Computed values

## HF-modified H-Si(111) (originally one H on each top Si, 2.6 HF/nm² added), recoil ejection of SiF3 from the surface, COM kick to SiF3 along the outward normal, 1 Si-Si bond to slab, group's Si at depth 0.65 Å from topmost atom, A_cell = 1.15 nm², T = 0 K
RPBE on r²SCAN geometries results
remark: the same calculation in r2SCAN missed its lab check on differences between elements' cohesive energies
frozen-fragment dissociation energy for loss of neutral SiF3: 2.88 eV